Formula & Symmetry & System & measured & Method & Remark & Surface energy σ [J m-2] \\
\hline
Hf1 O4 Ti1 (001) surface & C2/m & 7.2 Å film & - & DFT-PBEsol & - & 1.51 \\
O2 Rh1 (001) surface & P4_2/mnm & 4.6 Å film & - & DFT-PBEsol & - & 2.46 \\
bcc In (111) surface & - & 14.3 Å film & In (I4/mmm): mean surface energy 0.63 J/m² (generally measured just below the melting point) & DFT-PBEsol & doubtful: it includes the strain energy of another functional's geometry & 0.44 \\
Ta2NbC3 & Immm & (001) surface, 14.3 Å film & - & RPBE & doubtful: it includes the strain energy of another functional's geometry & 3.24 \\